Crystal  Symmetry  Theory  Mass density [g/cm3]  Signed distance to the hull of all other phases (positive above) [meV/atom]  E_coh [eV per atom]  DOS(E_F) [per eV per atom]
Ti8Co2ZnC8  I4/mmm  r2SCAN  5.52  46  6.54  0.26